First-principles data

Calculations on Mn2Al5Cd7 (C2) with PET-OMat-S (machine-learned potential) (remark: doubtful: the cells may differ in a second way, such as a distortion that only some of them made, so their differences needn't come from the stated change) yield a bulk modulus of 54 GPa.

Calculations on neutral antisite Pd on the Mg sublattice in MgPd$_2$Ga (Fm-3m) (32 atoms per supercell, pure elements as reference) with PET-OMAD-S (machine-learned potential) yield a formation energy of 0.77 eV.

Calculations on a Zn-for-Cu substitution in BaLaCuO$_4$ (I4mm) (site fraction 1/5) with AM05 (remark: doubtful: the average over energy may be far from the value at the Fermi level itself, and can even change the other way) yield a mean density of states in a window of roughly ±0.4 eV centred on E$_F$ of 0.297 states/eV per atom.

With DFT-PBEsol, we obtain for a (001)-oriented SrIrIn$_2$ surface (Cmcm) (16.1 Å thin film) an E$_{surf}$ of 1.00 J/m^2.

Calculations on the (010) surface of AgIn2SbTe2 (Cmc21) (11.8 Å film) with DFT-PBEsol yield a valence band maximum below the vacuum level of 4.78 eV.

Calculations on a neutral O vacancy (next to 2 Bi) in Ba4FeBi3O12 (Im-3m) (40-atom cell, from the pure elements) with optPBE-vdW (remark: doubtful: it includes the strain energy of another functional's geometry) yield a formation energy of 2.05 eV.

With DFT (r2SCAN), we obtain for a (001)-oriented CsAgTeS$_3$ surface (P2$_1$/c) (12.2 Å thin film) a valence band maximum below the vacuum level of 4.54 eV.

Calculations on HfZr$_2$S$_2$Te$_4$ (Cm) with TM (remark: doubtful: it includes the strain energy of another functional's geometry) yield an E$_{form}$ of -1.15 eV per atom.

When Li2MnSnSe4 (orthorhombic) is measured, the band gap is 2.03 eV. Calculations on Li$_2$MnSnSe$_4$ (I-4) with DFT (LDA) yield a calculated maximum bandgap in the neighbourhood of the Fermi energy of 1.080 eV and a calculated gap between the highest occupied and lowest unoccupied levels of 1.080 eV.

With PET-MAD-S 1.6 (machine-learned potential), we obtain for InAu$_2$Sb (P4/mmm) an elastic stiffness coefficient c$_{11}$ of 94.80 GPa, an elastic stiffness coefficient c$_{12}$ of 101.3 GPa, an elastic stiffness coefficient c$_{13}$ of 46.68 GPa, an elastic stiffness coefficient c$_{33}$ of 138.1 GPa and an elastic stiffness coefficient c$_{44}$ of -6.90 GPa.

With DFT-PBEsol, we obtain for a thin (100)-oriented layer of Rh$_2$AgSn$_2$ (with a thickness of about 11 Å, orientation given in the ordered crystal's own axes) a mean density of states in a window of roughly ±0.2 eV centred on E$_F$ of 0.562 states/eV per atom.

Calculations on a (110)-oriented Sb$_2$OS$_2$ surface (Cmc2$_1$) (11.1 Å thin film) with DFT-PBEsol yield a nearest-neighbor distance averaged over all atoms of 2.199 Å, a z$_{max}$ − z$_{min}$ of the slab's atomic positions of 11.72 Å and a minimum distance between any two atoms of 1.956 Å.